{"formula": "rs-GaN with 8.33 cation% Li and 16.7 cation% Si", "case": "cell and ions relaxed to zero stress, single Ga36Si8Li4N48 SQS cell", "xc": "r2SCAN+rVV10", "remark": "not checked against measurements", "a [Å]": 4.172}